According to BSE on r²SCAN, PF3·2HF (space group P1) has a linear dichroism in P K-edge XAS of 1.89 Mb and an E_CBM − E_peak for the first P K-edge XANES peak (BSE) of 6.9 eV.

At the BSE on r²SCAN level, SiPF7 (space group R3m) shows a linear dichroism in P K-edge XAS of 1.88 Mb and an E_CBM − E_peak for the first P K-edge XANES peak (BSE) of 7.0 eV.

According to BSE on r²SCAN, PClF4 (space group Cmcm) has a linear dichroism in P K-edge XAS of 1.62 Mb and an E_CBM − E_peak for the first P K-edge XANES peak (BSE) of 3.4 eV.

According to BSE on r²SCAN, CuAu-ordered GaAs0.5P0.5 has a linear dichroism in P K-edge XAS of 0.09 Mb and an E_CBM − E_peak for the first P K-edge XANES peak (BSE) of -0.6 eV.